{"formula": "face-centered cubic Cu", "case": "(1 1 1) face, d_slab = 4.2 Å", "xc": "revPBE", "density of states N(E) averaged over approximately EF ± 0.2 eV [states/eV per atom]": 0.354}
{"formula": "Hf2CN", "sg": "#164", "xc": "DFT (PBE)", "density of states N(E) averaged over approximately EF ± 0.2 eV [states/eV per atom]": 0.287, "mean Fermi speed [10⁵ m/s]": 5.554}
{"formula": "Al", "case": "film with its surfaces parallel to the (111) planes, about 12 Å thick, with antimony in place of the outermost aluminum", "xc": "DFT (PBE)", "remark": "doubtful", "density of states N(E) averaged over approximately EF ± 0.2 eV [states/eV per atom]": 0.412}
{"formula": "full-Heusler MnCo2Si", "measured": "ordered moment = 3.6 μB (L21, for Mn)", "xc": "DFT (PBE)", "density of states N(E) averaged over approximately EF ± 0.2 eV [states/eV per atom]": 0.296, "mean Fermi speed [10⁵ m/s]": 5.251, "DOS spin polarization near EF [%]": 99.72, "maximum site-projected spin moment [Bohr magnetons]": 3.006}
{"formula": "FeSe", "sg": "#129", "xc": "DFT (PBEsol)", "remark": "doubtful", "density of states N(E) averaged over approximately EF ± 0.2 eV [states/eV per atom]": 0.751, "mean Fermi speed [10⁵ m/s]": 2.488}
{"formula": "PdAg3", "sg": "I4/mmm", "case": "(100) surface, 4.1 Å film", "xc": "DFT-LDA", "remark": "doubtful", "density of states N(E) averaged over approximately EF ± 0.2 eV [states/eV per atom]": 0.442}
{"formula": "TaAl", "sg": "#187", "case": "(11-20) face, d_slab = 8.8 Å", "xc": "DFT (PBE)", "density of states N(E) averaged over approximately EF ± 0.2 eV [states/eV per atom]": 0.741}
{"formula": "MgAl2Si2", "sg": "P-3m1", "case": "(11-20) surface, 8.1 Å film", "xc": "DFT (PBEsol)", "density of states N(E) averaged over approximately EF ± 0.2 eV [states/eV per atom]": 0.126}